{"compound": "bare W(110)", "system": "reaction Ta(NtBu)(NMe2)3 → Ta(NtBu)(NMe2)2* + NMe2* (Ta(NtBu)(NMe2)3 = (tert-butylimido)tris(dimethylamido)tantalum) at a full inhibitor layer of aniline (bound by aniline → C6H6N* + ½ H2; 2.7 per nm²), 1.48 nm² cell", "method": "optB88-vdW//r2SCAN+rVV10", "remark": "not checked against measurements; the inhibitors move aside, over an unknown barrier", "energy of the transition state with respect to the separated reactants [eV]": 0.57, "surface reaction barrier starting from the adsorbed state [eV]": 1.75, "increase in TS energy caused by the inhibitor, relative to the uninhibited surface, each at its best site [eV]": 4.28, "E(adsorbed products) − E(separated reactants) [eV]": -0.36}
{"compound": "clean copper (111) surface", "system": "reaction AlCl3 → AlCl2* + Cl* at a full inhibitor layer of aniline (bound by aniline → C6H6N* + ½ H2; 5.4 per nm²), less one molecule per cell,, 1.48 nm² of surface per supercell", "method": "rev-vdW-DF2//r2SCAN+rVV10", "remark": "not checked against measurements; from a constrained structure, not a true saddle; the top may be a constrained point on the way into the layer", "energy of the transition state with respect to the separated reactants [eV]": -0.04, "increase in TS energy caused by the inhibitor, relative to the uninhibited surface, each at its best site [eV]": 0.99}
{"compound": "a-HfO2 with a surface OH coverage of 6.7 per nm²", "system": "reaction O-[C4H12NSi]* + Hf(OiPr)4 → O-Hf(OiPr)3* + [C4H12NSi]OiPr (Hf(OiPr)4 = tetraisopropoxohafnium) at a full inhibitor layer of bis(dimethylamino)dimethylsilane (bound by SiMe2(NMe2)2 + H* → SiC4H12N* + C2H7N; 1.7 per nm²), 1.19 nm² of surface per supercell", "method": "ωB97M-V//r2SCAN+rVV10", "remark": "not checked against measurements; one patch of a glass that a learned potential made", "energy of the transition state with respect to the separated reactants [eV]": 0.67, "E(adsorbed products) − E(separated reactants) [eV]": -1.30, "overall reaction energy, separated reactants to separated products [eV]": -0.35}
{"compound": "a-SiO2 with a surface OH coverage of 4.1 per nm²", "system": "reaction O-[C3H9Si]* + Si(NCO)4 → O-Si(NCO)3* + [C3H9Si]NCO at a full inhibitor layer of (dimethylamino)trimethylsilane (bound by SiMe3(NMe2) + H* → SiC3H9* + C2H7N; 2.8 per nm²), 1.45 nm² of surface per supercell", "method": "r2SCAN+rVV10", "remark": "not checked against measurements; an unconfirmed saddle; one patch of a glass that a learned potential made; the slab has a lower form", "energy of the transition state with respect to the separated reactants [eV]": 1.76, "surface reaction barrier starting from the adsorbed state [eV]": 2.55}
{"compound": "clean ruthenium (0001) surface", "system": "reaction C5H9O2* + H2 → tBuCOOH + H* at a full inhibitor layer of pivalic acid (bound by tBuCOOH → C5H9O2* + ½ H2; 3.8 per nm²), 1.57 nm² of surface per supercell", "method": "r2SCAN+rVV10", "remark": "this method missed its lab check on layers' densities and losses", "energy of the transition state with respect to the separated reactants [eV]": 0.11, "E(adsorbed products) − E(separated reactants) [eV]": -0.28, "overall reaction energy, separated reactants to separated products [eV]": 0.90, "desorption energy of the gaseous by-product [eV]": 1.19}
{"compound": "amorphous Si3N4 with surface densities of 4.3 NH2 and 4.3 NH per nm²", "system": "reaction N-H* + Mn(iPr-amd)2 → N-Mn(iPr-amd)* + HiPr-amd (Mn(iPr-amd)2 = bis(N,N'-diisopropylacetamidinato)manganese), 2.33 nm² of surface per supercell", "method": "HSE06-D3(BJ)//r2SCAN+rVV10", "remark": "r2SCAN+rVV10 missed its lab check on barriers; a higher saddle may lie on the way; its edge-sharing tetrahedra may be unusually reactive; one patch of a glass that a learned potential made; the slab has a lower form", "energy of the transition state with respect to the separated reactants [eV]": -1.30}
{"compound": "bare Mo(110)", "system": "reaction MoO2Br2 → MoO2Br* + Br* at a full inhibitor layer of butanethiol (bound by BuSH → C4H9S* + ½ H2; 5.9 per nm²), 1.54 nm² cell", "method": "r2SCAN+rVV10", "remark": "not checked against measurements; the inhibitors move aside, over an unknown barrier; the top may be a constrained point on the way into the layer", "energy of the transition state with respect to the separated reactants [eV]": 0.97}
{"compound": "pristine TiN(100)", "system": "reaction Mo(CO)6 → Mo(CO)5* + CO* at a full inhibitor layer of octylphosphonic acid (bound by OctPO3H2 → PC8H18O3* + ½ H2; 5.0 per nm²), less one molecule per cell,, 1.78 nm² of surface per supercell", "method": "rev-vdW-DF2//r2SCAN+rVV10", "remark": "not checked against measurements; a surface atom is drawn up, over an unknown barrier; from a constrained structure, not a true saddle; its electronic state is in doubt", "energy of the transition state with respect to the separated reactants [eV]": 6.79, "surface reaction barrier starting from the adsorbed state [eV]": 7.24, "increase in TS energy caused by the inhibitor, relative to the uninhibited surface, each at its best site [eV]": 7.36}